Pb(001)–anatase-type TiO2(101) interface by r2SCAN+rVV10 (remark: this method failed a lab check: a work of adhesion's change between two substrates) → work of interfacial separation per unit area 0.45 J/m2, adhesion energy W_ad (capped at twice the metal's surface energy) 0.45 J/m2, Young–Dupré contact angle 93 deg
Fm-3m LaS(100) on Imm2 SrSi6N8(100) by r2SCAN+rVV10 (remark: this method failed a lab check: work of separation) → interface separation energy 1.77 J/m2
Pm-3m ErMg(110) on Pmc21 InGaN2(100) [wurtzite (11-20)] by r2SCAN+rVV10 (remark: this method failed a lab check: work of separation) → interface separation energy 2.94 J/m2
C2/m Y2Si2O7(110) on F-43m ZnTe(110) by r2SCAN+rVV10 → interface separation energy 0.38 J/m2, d_min (film–substrate) 2.01 Å, interfacial dipole energy -0.90 eV
Ce(111)–B-ended TiB2(0001) interface by r2SCAN+rVV10 → work of interfacial separation per unit area 4.94 J/m2, adhesion energy W_ad (capped at twice the metal's surface energy) 2.87 J/m2, Young–Dupré contact angle 0 deg, interface spacing 2.02 Å
R-3m YOF(0001) on Cm ScAl3N4(010) [wurtzite (11-20)] by r2SCAN+rVV10 → interface separation energy 0.90 J/m2, d_min (film–substrate) 1.77 Å, interfacial dipole energy -0.88 eV
Pm-3m MgAg(110) on R-3m Sb2Te3(0001) by r2SCAN+rVV10 (remark: this method failed a lab check: work of separation) → interface separation energy 0.74 J/m2
P6/mmm AlB2(0001) on R-3m Cs2O(0001) by r2SCAN+rVV10 (remark: this method failed a lab check: work of separation) → interface separation energy 0.55 J/m2